Simulation summary

1. KNa2ZnH5 (Immm), -1% biaxial strain in the (001) plane: GGA-PBEsol energy relative to the unstrained structure 0.578 meV per atom, average in-plane stress (tensile positive) -0.741 GPa